DFT results

crystal & space group & method & remark & result \\
\hline
CrCuRbTeSeS & P2$_{1}$/m & r²SCAN & - & density of states at the Fermi level with spin-orbit coupling 0.26 per eV per atom \\
Mn$_{2}$NaRb$_{3}$O$_{8}$ & P$\bar{3}$m1 & HSE06 & - & calculated smallest direct band-gap energy E$_{g}$,dir 1.84 eV \\
SnGa$_{6}$Zn & P$\bar{1}$ & r²SCAN & - & volume-specific absorption cross-section σ$_{abs}$/V of a small sphere in H₂O (400–700 nm) 4.9 μm²/μm³; volume-specific absorption cross-section σ$_{abs}$/V of a small sphere in H₂O (700–1350 nm) 1.7 μm²/μm³ \\
Li2PuSe3 & C2/m & r²SCAN & - & electron effective mass m$_{e}$* along the a direction 6.1 m0; b-axis electron effective mass 22 m0 \\
C$_{15}$H$_{10}$BBrF$_{2}$N$_{2}$ & P$\bar{1}$ & r²SCAN+rVV10 & - & mean net atomic charge of C from Bader analysis 0.10 e; mean net atomic charge of H from Bader analysis 0.10 e; mean net atomic charge of B from Bader analysis 2.43 e; mean net atomic charge of N from Bader analysis -1.54 e; mean net atomic charge of Br from Bader analysis -0.09 e; mean net atomic charge of F from Bader analysis -0.86 e \\
InPdTi$_{6}$ & Pm$\bar{3}$ & r²SCAN & - & DOS at E$_{F}$ 1.05 per eV per atom \\
CrVC & P2$_{1}$/c & r²SCAN & - & elastic stiffness C44 138 GPa; elastic stiffness C55 164 GPa; elastic stiffness C66 142 GPa; elastic stiffness C15 13.1 GPa; elastic stiffness C25 14.8 GPa; elastic stiffness C35 20.7 GPa \\
Nb$_{3}$SI$_{3}$Br$_{3}$Cl & P3m1 & r²SCAN+rVV10 & - & formation energy -1.05 eV atom⁻¹ \\
Sc$_{6}$ZnSe$_{3}$S$_{2}$ & C2/m & r²SCAN & - & product of resistivity and electron mean free path along the least favourable axis 30.4 ×10⁻¹⁶ Ω m² \\
VFeB4 & P6/mmm & r²SCAN & - & ε″ (interband, 3 eV) 13; ε″ (interband, 5 eV) 8.0 \\
AuSr$_{2}$Ge$_{3}$ & Fmmm & r²SCAN & - & electron occupation of the 5d subshell per gold atom 9.7; DOS-weighted average of E − E$_{F}$ over occupied Au 5d states -5.26 eV; electron occupation of the 4s subshell per germanium atom 1.5; DOS-weighted average of E − E$_{F}$ over occupied Ge 4s states -8.99 eV; electron occupation of the 4p subshell per germanium atom 3.4; DOS-weighted average of E − E$_{F}$ over occupied Ge 4p states -2.97 eV \\
Y5Ir2Ag2 & Cmce & r²SCAN & - & CIELAB lightness L* 78; CIELAB a* 3; b* (CIELAB color) 4; C* (CIELAB color) 5 \\
BiFr$_{3}$F$_{7}$ & Cm & HSE06 & - & size of the largest magnetic moment inside any bismuth atomic sphere 0.16 μB; size of the largest magnetic moment inside any fluorine atomic sphere 0.11 μB \\
PtBr3 & R-3 & r²SCAN+rVV10 shifted to the HSE06 gap & - & long-wavelength index of refraction 2.91; electronic contribution to the dielectric constant 8.49; real part of the complex refractive index at 589 nm 3.80; birefringence Δn at long wavelengths 0.063; optical anisotropy Δn (589 nm) 0.497; direct absorption edge (α = 1 μm⁻¹) 1.77 eV \\
AcSmRb$_{2}$Se$_{4}$ & P2/m & r²SCAN+rVV10 & 4f levels left out & calculated smallest direct band-gap energy E$_{g}$,dir 2.46 eV \\
GaNi$_{6}$Sb & P4/mmm & r²SCAN & - & average QTAIM atomic volume of Ni 11.2 Å3; average QTAIM atomic volume of Ga 11.2 Å3; average QTAIM atomic volume of Sb 15.7 Å3 \\
NaTl3Th2Te6 & C2/m & r²SCAN+rVV10 & - & first-neighbor distance r(Th–Te) 3.12 Å; first-neighbor distance r(Na–Te) 3.23 Å; first-neighbor distance r(Tl–Te) 3.39 Å \\
Sr2Cu5Ge3 & Ibam & r²SCAN & - & unscreened Drude ħω_p 3.31 eV; minimum unscreened ħω_p over polarizations 3.10 eV; lowest plasmon frequency 13.15 eV; plasmonic quality factor −ε$_{1}$/ε$_{2}$ at 633 nm 0.60; fraction of incident sunlight absorbed by an opaque specimen 37 %; luminous transmittance of a 10 nm thick film 38 % \\
Zn$_{4}$CsAs$_{3}$ & P4/mmm & GW (G0W0 from HSE06) & - & calculated smallest direct band-gap energy E$_{g}$,dir 0.95 eV; Z$_{VBM}$ 0.79; quasiparticle weight at the conduction band minimum 0.80; calculated fundamental gap including spin–orbit effects 0.86 eV; calculated direct band gap with SOC 0.86 eV \\
Ni$_{2}$Sc$_{5}$Ge & I4/mcm & r²SCAN & - & electron occupation of the 4p subshell per germanium atom 3.5; DOS-weighted average of E − E$_{F}$ over occupied Ge 4p states -2.48 eV \\
Sn$_{9}$La$_{2}$Sr & P4/mmm & r²SCAN & - & Drude plasma frequency 6.08 eV; v$_{F}$,rms 8.57 ×10⁵ m/s; product of resistivity and mean free path 12.4 ×10⁻¹⁶ Ω m²; smallest principal plasma frequency 5.95 eV; largest intraband plasma frequency 6.33 eV; resistivity–mean free path product along the best axis 11.5 ×10⁻¹⁶ Ω m² \\
Ba$_{2}$CdB$_{2}$O$_{6}$ & C2/m & r²SCAN with spin–orbit coupling & - & r2SCAN-calculated gap including spin-orbit effects 3.96 eV \\
NiIr2Te4 & Fd-3m & HSE06 & - & calculated fundamental gap including spin–orbit effects 0.00 eV \\
Mn$_{3}$MgF$_{8}$ & Pm$\bar{3}$m & r²SCAN+U & - & formation energy -3.11 eV atom⁻¹ \\